DFT results

crystal & symmetry & method & remark & formation energy [eV/atom] \\
\hline
monoclinic scandium niobate (ScNbO$_{4}$) & P2$_{1}$/c & GGA-PBEsol & - & -3.12 \\
rhombohedral Au$_{2}$Ni$_{3}$Sn$_{2}$ & R$\bar{3}$m & GGA-PBEsol & - & -0.14 \\
hexagonal CuSbSr & P$\bar{6}$m2 & r²SCAN & - & -0.80 \\
orthorhombic AsIn$_{3}$PSb & C222$_{1}$ & HSE & - & -0.29 \\
Hf2TiMnAl3 & P6mm & SevenNet-l3i5 (machine-learned potential) & - & -0.29 \\
hexagonal RbTe$_{4}$TlY$_{2}$ & P$\bar{6}$m2 & SCAN & doubtful: it includes the strain energy of another functional's geometry & -1.39 \\
Zn6S5Se & R3m & rev-vdW-DF2 & doubtful: it includes the strain energy of another functional's geometry & -0.88 \\
monoclinic Au$_{3}$Br$_{6}$CsNa$_{2}$ & C2/m & r²SCAN & - & -1.05 \\
rhombohedral CCa$_{2}$N$_{2}$O & R$\bar{3}$m & MACE-MPA-0 (machine-learned potential) & - & -1.62 \\
monoclinic Al$_{3}$GaTa$_{6}$Zn$_{2}$ & C2 & HSE & - & -0.22 \\
cubic thallium tantalum selenide (Tl$_{3}$TaSe$_{4}$) & I$\bar{4}$3m & r²SCAN & - & -0.71 \\
tetragonal AgScSe$_{2}$ & P$\bar{4}$2$_{1}$m & r2SCAN+D3(BJ)-ATM & - & -1.27 \\
tetragonal AlBaGaSe$_{4}$ & P4/nbm & DFT-LDA & doubtful: it includes the strain energy of another functional's geometry & -1.17 \\
orthorhombic K$_{2}$Li$_{2}$Se$_{4}$Ti & C222 & DFT-LDA & - & -1.27 \\
rhombohedral BaI$_{6}$KRbSn & R3 & SG4 & doubtful: it includes the strain energy of another functional's geometry & -1.35 \\
tetragonal BeBi$_{4}$CdSn$_{2}$ & I$\bar{4}$ & r2SCAN+SOC & doubtful: it includes the strain energy of another functional's geometry & 0.13 \\
CaPdSiN & P4/nmm & TPSS & - & -0.98 \\
HgAlSI & P3m1 & HSE & - & -0.68 \\
monoclinic AgAlMnTe$_{3}$ & Cm & HSE & not the ground state & -0.56 \\
tetragonal Cu$_{2}$O$_{5}$Sc$_{2}$Sr$_{3}$Te$_{2}$ & I4/mmm & GGA-PBEsol & - & -2.37 \\
RbNaAsH & P3m1 & DFT-LDA & - & -0.46 \\
Ru2Si3 & I4/mmm & MACE-MPA-0 (machine-learned potential) & - & -0.46 \\
orthorhombic BaIn$_{2}$S$_{2}$Se$_{2}$ & Cccm & GGA-PBEsol & - & -1.07 \\
rhombohedral Cd$_{4}$SSe$_{2}$Te & R3m & DFT-LDA & - & -0.42 \\
cubic Mn$_{3}$Ru & Pm$\bar{3}$m & RPA@PBEsol & doubtful: it includes the strain energy of another functional's geometry & 0.06 \\
Zr2N & I41/amd & GGA-PBEsol & - & -1.38 \\
cubic Ba$_{2}$MgO$_{6}$Se & Fm$\bar{3}$m & PBEsol+D3(BJ) & - & -2.24 \\
rhombohedral Hg$_{3}$S$_{3}$TeZn & R3m & GGA-PBEsol & - & -0.28 \\
orthorhombic Al$_{2}$Ga$_{2}$N$_{3}$P & Cmm2 & r²SCAN & - & -0.79 \\
InAlTe2 & C2/m & vdW-DF3-opt1 & doubtful: it includes the strain energy of another functional's geometry & -0.26 \\
hexagonal Ag$_{3}$Pd & P6$_{3}$/mmc & GGA-PBEsol & - & -0.04 \\
Ag2Zn2AlInSe6 & P1 & HSE & - & -0.71 \\